Calculated properties

Within r²SCAN, Sn3Ge2Si7 (space group Cm) (+1.2% uniaxial deformation along [001]) is found to have a volume of 23.8 Å³ per atom. Within PBEsol, Rb2PtC6N6 (space group P-31m) is found to have an elastic Debye temperature of 165.6 K. MnFe2Sn (space group P4/mmm) was studied in r²SCAN, where its density of states within about 0.4 eV of the Fermi level equals 0.834 states/eV per atom, its spin polarisation near the Fermi level equals -25.60 % and its largest spin moment on one atom equals 3.479 μB. Within PBEsol, Tl2Te5 (space group C2/m) is found to have a density of states within about 0.2 eV of the Fermi level of 0.382 states/eV per atom. Within r²SCAN, La6In2GaGe (space group F222) is found to have a formation energy of -0.63 eV per atom. AgTlO2 (space group R-3m) was studied in BLYP, where its volume equals 18.2 Å³ per atom. HfZr2TiO8 (space group C222) was studied in DSH, where its theoretical band gap equals 5.85 eV. Co2NiIn2 (space group R3m) was studied in PBEsol, where its density of states within about 0.2 eV of the Fermi level equals 1.175 states/eV per atom, its spin polarisation near the Fermi level equals -63.75 % and its largest spin moment on one atom equals 1.509 μB. Within WC, In2CN2O2 (space group P63/mmc) is found to have a formation energy of -0.69 eV per atom. MgTaAu6 (space group P4/mmm) (biaxial ε_∥ = -1.2%, (100) plane) was studied in PBEsol, where its theoretical band gap equals 0.00 eV. Within r2SCAN+D3(BJ), C12H8Br2AgN4 (space group P-1) (using the C12H8Br2CuN4 cell parameters) is found to have a mean distance to the nearest neighbour of 1.286 Å and a mean distance from the Ag site to its 2 nearest neighbours of 2.163 Å. SnSiGeO6 (space group P1) was studied in PBEsol, where its theoretical smallest direct gap equals 3.046 eV. CaSn2Bi2 (space group P63/mmc) was studied in HSE06 (remark: without LO-TO splitting), where its highest zone-center phonon frequency equals 168 cm⁻¹. Ta2W4Mo (space group R-3m) was studied in EAM (force field), where its volume equals 16.4 Å³ per atom. In the lab, unstrained SiC (6H, P63mc) shows an electron mass of 0.61 m_e. Within optB88-vdW, 6H-carborundum (shear strain of +0.75% between the [1-100] and [11-20] directions) (remark: doubtful) is found to have a mean electron effective mass of 0.52 electron masses. Rh4Ir (space group R-3m) was studied in BEEF-vdW (remark: doubtful: it includes the strain energy of another functional's geometry), where its formation energy equals 0.02 eV per atom. Within r²SCAN, SrMgHg2In2 (space group P-3m1) (using the SrMgAg2In2 cell parameters) is found to have a density of states within about 0.2 eV of the Fermi level of 0.319 states/eV per atom. Within MACE-MPA-0 (machine-learned potential), Nb2Mo3 (space group R-3m) is found to have a lowest optical phonon at the zone centre (negative if imaginary) of 191.3 cm⁻¹. NiPd5Si3 (space group I-4m2) (-1% uniaxial deformation along [100]) was studied in r2SCAN+rVV10, where its volume equals 14.6 Å³ per atom. Ge2SnS3 (space group P-3m1) was studied in PET-MAD-S 1.6 (machine-learned potential), where its bulk modulus equals 57 GPa. HfCo2P2 (space group I4/mmm) was studied in WC, where its net magnetic moment equals 0.18 μB per atom. C18H16O4S2 (space group P21/c) (under an applied pressure of 2 GPa) was studied in LDA, where its mean electron effective mass equals 6.48 electron masses. SrIr2SiGe (space group I4mm) was studied in TM, where its density of states within about 0.2 eV of the Fermi level equals 0.280 states/eV per atom. Co3CuAl4 (space group P4/mmm) (+2.4% uniaxial deformation along [100]) was studied in LDA (VWN), where its density of states within about 0.2 eV of the Fermi level equals 0.442 states/eV per atom. Within r²SCAN, Ge2Si2C (space group Imm2) (under an applied pressure of 12 GPa) is found to have a density of states within about 0.2 eV of the Fermi level of 0.079 states/eV per atom. Within r2SCAN+D3(BJ)-ATM, C18H16N2O4 (space group P-1) (under an applied pressure of 1.5 GPa) (remark: doubtful) is found to have a mean electron effective mass of 2.83 electron masses. Within PBEsol, InAu2Sb (space group P21/m) is found to have a density of states within about 0.2 eV of the Fermi level of 0.423 states/eV per atom. Within mTASK, Hf2Zr2S7Se (space group P3m1) (uniaxial [0001] strain of +2%, laterally clamped) is found to have a mean electron effective mass of 0.71 electron masses. Within rev-vdW-DF2, Li2SnBr6 (space group P-31m) is found to have a mean electron effective mass of 0.43 electron masses. Within BEEF-vdW, Mg2MnGa3 (space group R-3m) is found to have a net magnetic moment of 0.00 μB per atom. SrLuCuS2Se (space group Cmcm) was studied in PET-OMat-S (machine-learned potential) (remark: without LO-TO splitting), where its highest zone-center phonon frequency equals 271 cm⁻¹. Measurements on unstrained CuGaSnSe4 (tetragonal) find a band gap of 1.42 eV. Within HSE06, CuGaSnSe4 (space group I-4) (+2% (001) biaxial strain, out-of-plane dimension fixed) is found to have a theoretical band gap of 1.58 eV.